| crystal | case | theory | remark | energy difference relative to the AbC AcB stacking configuration [meV per unit cell] | interlayer spacing d (between the facing atomic planes) [Å] |
|---|---|---|---|---|---|
| midpoint configuration between AbC AcB and AbC BaC in antiparallel-stacked bilayer SnS2 | stacking listed bottom to top, anions in uppercase | r2SCAN+rVV10 | not checked against measurements | 16.40 | 3.201 |